Calculated properties

When Fe3 Pd13 in Im3̄m is calculated with r2SCAN, the elastic shear modulus is 65 GPa and the modulus of elasticity is 175 GPa.